Q: What does rigid-ion Morse (force field) give for ZrBa6O8 [Fm-3m, #225]?
A: The average volume per atom is 21.1 Å³ per atom.

Q: What does vdW-DF3-opt1 give for the (110) surface of VNiGa [I4mm] (3.8 Å film) (remark: doubtful: it includes the strain energy of another functional's geometry)?
A: The surface formation energy is 1.99 J/m^2.

Q: What does SevenNet-0 (machine-learned potential) give for a S-on-O substitution (2-fold site) in InNaGe2O6 [C2/c, #15] (on 1 of 24 sublattice sites)?
A: The substitutional energy is 2.92 eV.

Task: estimate the BEEF-vdW result for SnCoCuS4 [Imma, #74].
Answer: theoretical largest eigenvalue gap in the neighborhood of the Fermi level 0.334 eV and theoretical E_gap (HOMO-LUMO) 0.334 eV

Task: estimate the OFR2 result for Au8Ti [I4/mmm, #139] (remark: doubtful: it includes the strain energy of another functional's geometry).
Answer: ΔE_f -0.11 eV atom⁻¹

Task: estimate the HSE result for a neutral Zr vacancy (4-fold site) in LaZr2NbO8 [C2] (24-atom cell).
Answer: theoretical largest eigenvalue gap in the neighborhood of the Fermi level 0.904 eV, theoretical E_gap (HOMO-LUMO) 0.532 eV, total spin moment per cell 4 Bohr magnetons and highest spin moment of any atom 0.541 Bohr magnetons

Task: estimate the GGA-PBEsol result for ZrAg2Cl6 [R-3, #148].
Answer: single-crystal elastic constant C33 32.02 GPa, single-crystal elastic constant C44 6.98 GPa, Poisson's ratio (Hill) 0.319, polycrystalline longitudinal elastic wave velocity v_l 2.422 km s⁻¹, polycrystalline shear wave velocity 1.248 km s⁻¹ and Θ_D (elastic) 143.5 K

Q: What does rVV10 give for As4Sb4TeSe5 [P2/m, #10]?
A: The average distance from Te to its 6 nearest neighbors is 3.156 Å and the average distance from Se to its 6 nearest neighbors is 3.092 Å.

Q: What does vdW-DF give for Mo8VTiHf2 [P-4m2, #115] (remark: doubtful: it includes the strain energy of another functional's geometry)?
A: The ΔE_mix vs. P-4m2 TiV3Mo8 and P-4m2 Hf3TiMo8 is 2.694 meV/atom.

Task: estimate the r2SCAN+rVV10 result for Al2MgBa2As4 [C2/m, #12].
Answer: ΔE_f -1.01 eV atom⁻¹

Task: estimate the GAM result for Ga2Rh3La [P6/mmm, #191].
Answer: N(E) within ~0.4 eV of E_F 0.575 states/eV per atom

Task: estimate the r²SCAN result for the Cu2Ag3 (110) surface [I4/mmm, #139] (4.0 Å thick layer) (remark: doubtful).
Answer: N(E) within ~0.2 eV of E_F 0.266 states/eV per atom

Task: estimate the PET-OMAD-S (machine-learned potential) result for a neutral Te vacancy (site 1 of 3) in Hf5Se7Te3 [P3m1] (45-atom cell, from the pure elements) (remark: doubtful: it includes the strain energy of another functional's geometry).
Answer: E_f 2.54 eV

Q: What does r²SCAN give for AlHf2 [I4/mcm, #140]?
A: The ΔE_f is -0.31 eV atom⁻¹.

Q: What does r2SCAN+rVV10+SOC give for the In5NP2As2 (010) surface [Cm, #8] (6.1 Å thick layer) (remark: doubtful: it includes the strain energy of another functional's geometry)?
A: The surface formation energy is 0.81 J/m^2.

Q: What does HSE give for BiNiCe [F-43m, #216]?
A: The highest spin moment of any atom is 0.991 Bohr magnetons.